## tetragonal LaSc5Zn4(1 1 0) surface (P4/mmm, #123), 4.7 Å thick film
GGA-PBEsol results
computed energy gap: 0.00 eV